First-principles data

Compound	Symmetry	System	Functional	Remark	Result
α-cristobalite SiO2(101) with 4.9 single silanols per nm²	-	band of the antisymmetric Mo-Cl stretch of Cl bonded to Mo (one mode per cell) at the reacting site after the step O-MoCl4* + H2O → O-MoCl3(OH)* + HCl (earlier: MoCl5 binds at O-H and loses Cl as HCl), 1.6 nm² cell	rev-vdW-DF2	the product may have lower forms	mean length of the stretching bonds 2.285 Å
diamond cubic silicon	Fd-3m	(Zn_{Si} + B_{Si}) complex, charge 0, spin 1/2, about Cs symmetry, nucleus: Si with 3 Si at 2.33 to 2.36 Å and 1 Zn at 2.34 Å, 4.02 Å from the atom with the most spin	PBEsol on HSE06 geometries	the ground state is unsure; probably depends on the cell's size; rough, as it's sensitive to the k-mesh; the isotropic part lacks core polarization	isotropic ²⁹Si hyperfine coupling a 6.76 MHz; axial ²⁹Si hyperfine coupling b (A∥ = a + 2b) -1.45 MHz